First-principles data

Task: estimate the GGA-PBEsol result for tetragonal WO3 (P4/ncc) (-3% uniaxial strain along [110]).
Answer: energy relative to the unstrained cell 9.317 meV/atom and uniaxial stress, positive in tension -7.956 GPa

Q: What does GGA-PBEsol give for GeSi3 (P-4m2) (+2.4% uniaxial strain along [100], other dimensions held)?
A: The energy relative to the unstrained cell is 6.231 meV/atom and the uniaxial stress, positive in tension is 3.957 GPa.

Q: What does GGA-PBEsol give for stannite Cu2HgSiTe4 (I-42m) (+1% equibiaxial strain in (110))?
A: The energy relative to the unstrained cell is 1.587 meV/atom and the mean in-plane stress, positive in tension is 0.940 GPa.

Q: What does r²SCAN give for wurtzite ZnS (P63mc) (-1.2% uniaxial strain along [11-20])?
A: The energy relative to the unstrained cell is 0.868 meV/atom and the uniaxial stress, positive in tension is -1.145 GPa.

Q: What does r2SCAN+D3(BJ) give for pyrite-type GeN2 ((001) in-plane biaxial strain of +1.5%, no out-of-plane cell relaxation)?
A: The energy relative to the unstrained cell is 7.943 meV/atom and the mean in-plane stress, positive in tension is 9.596 GPa.

Q: What does MACE-MPA-0 (machine-learned potential) give for tetragonal B5N2P2As (I-4m2) (-1% [001] uniaxial strain)?
A: The energy relative to the unstrained cell is 0.507 meV/atom and the uniaxial stress, positive in tension is -1.698 GPa.

Task: estimate the PET-OMat-S (machine-learned potential) result for monoclinic GaAlB2N4 (Pm) ((010) in-plane biaxial strain of +3%, no out-of-plane cell relaxation).
Answer: energy relative to the unstrained cell 29.79 meV/atom and mean in-plane stress, positive in tension 17.86 GPa

Q: What does MS1 give for orthorhombic zinc silicon nitride (Pna21) ([001]–[100] shear strain: +5.4%) (remark: doubtful: the cell may not be fully relaxed)?
A: The energy relative to the unstrained cell is 9.389 meV/atom.

Task: estimate the Stillinger-Weber (force field) result for zinc-blende cadmium sulfide (+1.5% [111] uniaxial strain).
Answer: energy relative to the unstrained cell 1.925 meV/atom and uniaxial stress, positive in tension 1.654 GPa

Q: What does PBEsol+D3(BJ) give for zinc-blende cadmium selenide (+2.4% equibiaxial strain in (110))?
A: The energy relative to the unstrained cell is 7.804 meV/atom and the mean in-plane stress, positive in tension is 1.933 GPa.

Task: estimate the PET-OMAD-S (machine-learned potential) result for rhombohedral indium aluminum antimonide (InAlSb2) (R3m) (+1.6% [11-20] uniaxial strain).
Answer: energy relative to the unstrained cell 1.550 meV/atom and uniaxial stress, positive in tension 0.986 GPa

Task: estimate the DFT-LDA result for orthorhombic In4AsSb3 (Pmm2) (+2% equibiaxial strain in (001)).
Answer: energy relative to the unstrained cell 4.673 meV/atom and mean in-plane stress, positive in tension 1.175 GPa

Q: What does GGA-PBEsol give for Mg2CdZnO4 (R3m) (+1% uniaxial strain along [0001])?
A: The energy relative to the unstrained cell is 0.709 meV/atom and the uniaxial stress, positive in tension is 2.504 GPa.

Task: estimate the HSE06+D3(BJ) result for rhombohedral titanium monofluoride (R-3m) (+2% equibiaxial strain in (0001)).
Answer: energy relative to the unstrained cell 9.602 meV/atom and mean in-plane stress, positive in tension 6.030 GPa

Task: estimate the r2SCAN+SOC result for cubic barium strontium oxide (Ba3SrO4) (Pm-3m) ([110]–[001] shear strain: +4.5%).
Answer: energy relative to the unstrained cell 4.896 meV/atom and shear stress 1.715 GPa

Q: What does HSE give for rhombohedral BaPdCuGa intermetallic (R3m) (-1.5% equibiaxial strain in (0001)) (remark: doubtful)?
A: The energy relative to the unstrained cell is 5.559 meV/atom.

Task: estimate the r²SCAN result for rhombohedral potassium azide (R-3m) ([1-100]–[11-20] shear strain: +6.75%).
Answer: energy relative to the unstrained cell 1.478 meV/atom and shear stress 0.347 GPa

Task: estimate the WC result for orthorhombic RuGa2 intermetallic (Fddd) (+0.75% equibiaxial strain in (001)).
Answer: energy relative to the unstrained cell 1.411 meV/atom and mean in-plane stress, positive in tension 2.100 GPa

Task: estimate the r²SCAN result for tetragonal BaBiO2I (I4mm) ([100]–[001] shear strain: +2.25%).
Answer: energy relative to the unstrained cell 0.533 meV/atom and shear stress 0.307 GPa

Task: estimate the GGA-PBEsol result for tetragonal CuAl3P2Se2 (P-4m2) (+2% equibiaxial strain in (001)).
Answer: energy relative to the unstrained cell 5.218 meV/atom and mean in-plane stress, positive in tension 1.972 GPa

Task: estimate the r²SCAN result for hexagonal Rb2Ga2SiGe (P-6m2) (+2% equibiaxial strain in (0001)).
Answer: energy relative to the unstrained cell 8.891 meV/atom and mean in-plane stress, positive in tension 2.297 GPa

Q: What does GGA-PBEsol give for trigonal calcium zinc oxide (CaZn7O8) (P3m1) (+0.75% equibiaxial strain in (10-10))?
A: The energy relative to the unstrained cell is 0.671 meV/atom and the mean in-plane stress, positive in tension is 1.168 GPa.

Task: estimate the r2SCAN+rVV10 result for Hg2Zn3S2Te3 (R3m) (-0.5% biaxial strain in the (10-10) plane).
Answer: energy relative to the unstrained cell 0.336 meV/atom and mean in-plane stress, positive in tension -0.413 GPa

Q: What does MACE-MPA-0 (machine-learned potential) give for tetragonal Nb3Au2 intermetallic (I4/mmm) (-2.4% equibiaxial strain in (001))?
A: The energy relative to the unstrained cell is 15.24 meV/atom and the mean in-plane stress, positive in tension is -5.072 GPa.

Q: What does SCAN+rVV10 give for tetragonal silicon disulfide ([110]–[001] shear strain: +1.12%)?
A: The energy relative to the unstrained cell is 0.402 meV/atom and the shear stress is 0.504 GPa.

Q: What does DFT-LDA give for orthorhombic In3GaP3As (Amm2) (+1% equibiaxial strain in (001))?
A: The energy relative to the unstrained cell is 1.478 meV/atom and the mean in-plane stress, positive in tension is 0.965 GPa.

Task: estimate the r2SCAN+D3(BJ) result for 3R-tungsten disulfide (R3m) (+3.6% [11-20] uniaxial strain).
Answer: energy relative to the unstrained cell 15.65 meV/atom and uniaxial stress, positive in tension 7.547 GPa

Q: What does r²SCAN give for tetragonal zirconium silicate (I41/amd) (-1% equibiaxial strain in (110))?
A: The energy relative to the unstrained cell is 2.461 meV/atom and the mean in-plane stress, positive in tension is -3.401 GPa.

Task: estimate the PET-OMAD-S (machine-learned potential) result for MgS2 (Pa-3) (+1% biaxial strain in the (001) plane).
Answer: energy relative to the unstrained cell 1.489 meV/atom and mean in-plane stress, positive in tension 1.247 GPa

Q: What does GGA-PBEsol give for orthorhombic lanthanum yttrium molybdenum nitride (LaYMo2N6) (Amm2) ((010) in-plane biaxial strain of -2.25%, no out-of-plane cell relaxation)?
A: The energy relative to the unstrained cell is 13.89 meV/atom and the mean in-plane stress, positive in tension is -7.378 GPa.

Q: What does PET-OMAD-S (machine-learned potential) give for tetragonal Ti3Ir2Pt intermetallic (P4/mmm) (+2.4% equibiaxial strain in (001))?
A: The energy relative to the unstrained cell is 14.08 meV/atom and the mean in-plane stress, positive in tension is 5.880 GPa.

Task: estimate the DFT-LDA result for rhombohedral Al2B3N5 (R3m) ((0001) in-plane biaxial strain of -2.25%, no out-of-plane cell relaxation).
Answer: energy relative to the unstrained cell 18.24 meV/atom and mean in-plane stress, positive in tension -17.73 GPa